Calculated properties

1. Ag5NiSn2 (Pmm2, orthorhombic), shear strain of +6.75% between the [001] and [010] directions: DFT (PBEsol) electronic density of states near the Fermi level (within about 0.2 eV) 0.356 states/eV per atom, elastic strain energy 5.484 meV atom⁻¹, shearing stress (τ) 1.515 GPa
2. HfSTe, two-dimensional crystal: DFT (PBE) lowest q = 0 optical phonon frequency ν_opt (minus sign if imaginary) 86.31 cm^-1